DFT results

[HSEsol] Y2Ir2Cu (space group Immm): cell volume per atom = 19.0 Å3/atom
[SevenNet-0 (machine-learned potential)] Mg2HgZn5Se8 (space group P3m1), +3% uniaxial strain along [11-20]: cell volume per atom = 25.5 Å3/atom
[rev-vdW-DF2] RhAuS2 (space group R-3m, rhombohedral): cell volume per atom = 19.0 Å3/atom
[MACE-MPA-0 (machine-learned potential)] RbCrF6 (space group R-3) (remark: doubtful): cell volume per atom = 19.3 Å3/atom
[r2SCAN+D3(BJ)] ordered GaAs0.5Sb0.5 (space group P3m1, trigonal), -1.2% uniaxial deformation along [11-20]: cell volume per atom = 25.2 Å3/atom
[DFT (PBEsol)] RbAsTe2 (space group R3m, rhombohedral): cell volume per atom = 32.8 Å3/atom
[BLYP] CdLi2SiSe2Te2 (space group Fmm2, orthorhombic): cell volume per atom = 29.6 Å3/atom
[MS-B86bl] ZnMn3C (space group Pm-3m, cubic), +1.2% (110) biaxial strain: cell volume per atom = 12.5 Å3/atom
[DFT (PBEsol)] Hf4AuC2S (space group P-6m2): cell volume per atom = 15.3 Å3/atom
[HISS] YCoIn2 (space group Cmcm): cell volume per atom = 20.2 Å3/atom
[DFT (r2SCAN)] AuW5 (space group Cmmm, orthorhombic): cell volume per atom = 16.1 Å3/atom
[r2SCAN-L] WMo5H6 (space group P-62m, hexagonal): cell volume per atom = 8.8 Å3/atom